DFT results

Formula, Space group, Case, Theory, Volume [Å³ per atom]
La2CoNiS6, R-3, -, DFT (PBEsol), 17.8
ScZrRhCu, F-43m, +0.75% biaxial strain in the (001) plane, vdW-DF3-opt2, 17.1